Computed values

monoclinic zirconia, vacancy–H defect pair (V_O–H_i), ground-state configuration in each charge state; DD-r²SCAN (remark: the supercell may bias an open shell's anisotropy; not checked against measurements); lowest principal elastic dipole moment at charge -2 and EF = Ev (positive sign: defect expands the lattice) -3.4 eV; middle eigenvalue of the elastic dipole tensor, charge state -2, EF at the valence band maximum (positive for lattice expansion) 2.6 eV; highest principal component of the elastic dipole tensor, P_max (charge state -2, Fermi level at the valence band maximum, positive for expansion of the host) 12.7 eV
fluorite calcium fluoride, Na on the Ca site, ground-state configuration in each charge state; HSE (remark: the supercell may bias an open shell's anisotropy; not checked against measurements); P_min (q = 0), lowest principal value of the elastic dipole tensor Pij (P > 0 for expansion) -0.7 eV; middle principal value of the elastic dipole tensor Pij at q = 0 (positive = expands the crystal) 3.4 eV; maximum eigenvalue of the elastic dipole tensor Pij for q = 0 (positive = expansive) 3.6 eV